According to DFT-HSE06, N substituting for O in Na2SO3 (space group P-3) (1 in 18) has a computed width of the largest electronic gap close to E_F of 3.378 eV, a computed HOMO-LUMO gap of 2.563 eV, a total magnetization of the cell of 1 μ_B and a max. atomic spin moment m_s of 0.251 μ_B.